Simulation summary

Crystal, Symmetry, Case, Method, Remark, Result
tetragonal LiMgLaPd2, I-4m2, +0.8% [100] uniaxial strain, HSE06 hybrid DFT, -, lowest q = 0 optical phonon frequency ν_opt (minus sign if imaginary) 79.81 cm^-1
tetragonal silver aluminate, I-42d, -, DFT (PBEsol), -, theoretical Eg^dir 0.794 eV
monoclinic GeTiO4, Cc, under biaxial strain of -1% in the (100) plane, PBEsol+DMFT, -, highest long-lived on-site d-electron moment in the paramagnetic (PM) phase 0.022 μB; largest equal-time local magnetic moment of any d shell 1.202 μB
MgAuF4, P21/c, -, DFT (PBEsol), -, DOS within ~0.4 eV of EF 0.289 states/eV per atom
rhombohedral MgCaS2, R-3m, -, PBEsol+D3(BJ), -, formation energy from the elements -2.00 eV/atom
Mg2GeO4, I-42d, -, r2SCAN meta-GGA, doubtful, directional harmonic mean hole mass ⟨1/mh*⟩⁻¹ 3.309 m_0
cubic YScZnIn, F-43m, -, DFT (PBEsol), -, lowest q = 0 optical phonon frequency ν_opt (minus sign if imaginary) 116.9 cm^-1; mean free path le of conduction electrons at 300 K 5.168 nm
BaSr2In, I4/mmm, -, optB86b-vdW, -, DOS within ~0.2 eV of EF 0.947 states/eV per atom